First-principles data

Ba3 O7 Sn2 [P2/m], substitutional sodium impurity at the barium site (8-fold site), on 1 of 6 sublattice sites
functional: PBEsol+D3(BJ)
calculated widest band gap in the vicinity of the Fermi level: 1.791 eV
calculated energy separation between the highest filled and lowest empty states: 0.000 eV